[PBEsol] O₆PdPt₂Sr in Cmmm, orthorhombic, bismuth incorporated on the palladium sublattice, 1 of 4 replaced: substitution energy = -0.18 eV
[PET-OMAD-S (machine-learned potential)] Pb2GeBr6 in P-31m, neutral Ar interstitial, 27-atom cell, from the pure elements (remark: doubtful: it includes the strain energy of another functional's geometry): formation energy = 0.93 eV
[r2SCAN] Fe₂MnNiPt₂(110) slab in P4/mmm, tetragonal, t_film = 7.6 Å (remark: not the ground state): density of states within about 0.2 eV of the Fermi level = 0.690 states/eV per atom, spin polarisation near the Fermi level = -48.00 %, largest spin moment on one atom = 4.300 μB
[LDA] Ti5Ni4P4 in P-1: density of states within about 0.4 eV of the Fermi level = 0.699 states/eV per atom
[r2SCAN+SOC] cubic BaNbO₃, titanium incorporated on the niobium sublattice, 12.5% Ti doping: density of states within about 0.4 eV of the Fermi level = 0.270 states/eV per atom
[r2SCAN+D3(BJ)-ATM] AgGa₂Sc₂(100) slab in P4/mbm, tetragonal, t_film = 13.4 Å: surface energy = 1.77 J/m2
[r2SCAN+D3(BJ)+SOC] TiS2 in I41/amd, Te substituting for Ti, 1 in 8: substitution energy = 4.87 eV
[r2SCAN] Cu₃La₂Si(101̄0) slab in P6₃/mmc, hexagonal, t_film = 14.3 Å: density of states within about 0.2 eV of the Fermi level = 0.542 states/eV per atom
[BLYP] CaSc₂Zn₉ in C2/m, monoclinic (remark: doubtful: it includes the strain energy of another functional's geometry): formation energy = -0.33 eV/atom
[r2SCAN+D3(BJ)] Sb2Se2Te in R-3m: lattice constant a = 4.112 Å, lattice constant c = 29.65 Å; vs measured: a = 4.105 Å (tetradymite type)
[mTASK] Ba₂GeNi(112̄0) slab in R3m, rhombohedral, t_film = 4.3 Å: calculated band gap = 0.00 eV
[r2SCAN] SnGe3 in R3m, neutral Ge vacancy (site 3 of 6), 32-atom cell, Ge-rich: formation energy = 2.43 eV
[r2SCAN] TaW2Mo in F-43m, (110) surface, 9.0 Å film: mean distance to the nearest neighbour = 2.688 Å, distance between the film's outermost nuclei = 6.753 Å, shortest distance between two atoms = 2.645 Å
[HSE12s] CaMn₂NP, (100) film, slab thickness of about 7 Å, surface indexed in the ordered cell: largest spin moment on one atom = 3.218 μB
[LAK] As₂Rh₅Y₂ in P4/mmm, tetragonal: density of states within about 0.4 eV of the Fermi level = 0.512 states/eV per atom
[LDA] Cd₄HgS₆Zn in P3m1, trigonal, neutral mercury-on-sulfur antisite (site 5 of 6), cell size N_atoms = 36 (remark: doubtful: the moment doesn't fit the electron count, so bands are partly filled on this k-mesh): net spin moment of the cell = 0.988 μB, largest spin moment on one atom = 0.070 μB
[SevenNet-0+D3(BJ) (machine-learned potential)] Cu3PS4 in I-42m, Si substituting for P, 1 in 4: substitution energy = -1.35 eV
[r2SCAN] O₂S₃Sb₂Sr₂ in C2/m, monoclinic, arsenic incorporated on the sulfur sublattice (10-fold site), 1 of 9 replaced: lattice constant a = 13.02 Å, lattice constant b = 3.906 Å, lattice constant c = 9.562 Å, mean distance from the doped site to its 10 nearest neighbours = 3.129 Å, change in volume per atom = 1.321 %
[optPBE-vdW] Ge₁₁Sn in P1, triclinic, arsenic incorporated on the germanium sublattice (site 9 of 11), 1 of 33 replaced (remark: doubtful: it includes the strain energy of another functional's geometry): substitution energy = 0.44 eV
[r2SCAN] Cs₂H₆NaSc in Fm3̄m, cubic: volume = 18.2 Å³/atom
[SCAN] beta-Mn-type Al₂CMo₃: density of states within about 0.4 eV of the Fermi level = 0.628 states/eV per atom
[r2SCAN] Cd₄SSe₂Te₂Zn in C2, monoclinic: formation energy = -0.67 eV/atom
[r2SCAN] Y2IrSi2 in C2/m, Ag substituting for Ir, 1 in 6: substitution energy = 1.95 eV
[PBEsol] gadolinium nickelate (GdNiO₃) in R3̄c, rhombohedral, titanium incorporated on the gadolinium sublattice, 1 of 8 replaced: lattice constant a = 5.329 Å, lattice constant c = 12.64 Å, mean distance from the doped site to its 3 nearest neighbours = 1.960 Å, change in volume per atom = -0.063 %
[HSE06] KCdAs in P4/nmm, (100) surface, 6.8 Å film: mean distance to the nearest neighbour = 2.932 Å, distance between the film's outermost nuclei = 4.814 Å, shortest distance between two atoms = 2.606 Å
[r2SCAN] MAX-phase CGaMo₂(101̄0) slab, t_film = 10.5 Å: mean distance to the nearest neighbour = 2.225 Å, distance between the film's outermost nuclei = 9.251 Å, shortest distance between two atoms = 2.026 Å
[rev-vdW-DF2] Br₂Pb₂S in Cmcm, orthorhombic: volume = 31.3 Å³/atom
[r2SCAN] FeGeMn₂ in F4̄3m, cubic (remark: doubtful): lowest optical phonon at the zone centre (negative if imaginary) = 182.9 cm⁻¹
[r2SCAN+D3(BJ)] Cu6BiO8 in Fm-3m, neutral C interstitial, 30-atom cell, from the pure elements: formation energy = 0.90 eV
[r2SCAN] NbO₄Zr(001) slab in C2/m, monoclinic, t_film = 12.8 Å: mean distance to the nearest neighbour = 1.948 Å, distance between the film's outermost nuclei = 11.01 Å, shortest distance between two atoms = 1.826 Å
[PBEsol] B₄Ir₄La in P4₂/n, tetragonal, neutral boron vacancy, relative to the pure elements, supercell of 36 atoms (remark: doubtful: the cell isn't fully relaxed): formation energy = 1.43 eV
[LDA] AuBaCu in P6̄m2, hexagonal, nickel incorporated on the gold sublattice, 1 of 8 replaced (remark: doubtful: it includes the strain energy of another functional's geometry): substitution energy = 1.62 eV